Ga4AgMg (F-43m, cubic) was studied in r2SCAN meta-GGA, where its plasma energy ħω_p equals 9.42 eV, its r.m.s. Fermi speed equals 13.4 ×10⁵ m/s and its electrical resistivity times electron MFP equals 8.03 ×10⁻¹⁶ Ω m².